DFT results

r²SCAN on r²SCAN+rVV10 geometries gives a surface O atom (bonded to H and Si, and to Hf of the adsorbate; level with the adsorbate-free surface's top heavy atom) beside the adsorbed product of the step O-HfCl3* + NH3 → O-HfCl2(NH2)* + HCl (earlier: HfCl4 binds at O-H and loses Cl as HCl) on α-cristobalite SiO2(101) with 4.9 single silanols per nm² (coverage 0.61 per nm²) (remark: the product may have lower forms) an atoms-in-molecules (AIM) charge on O in the ground state of -1.47 e and a Q_Bader of O (final state, incl. core-hole charge) of -0.89 e.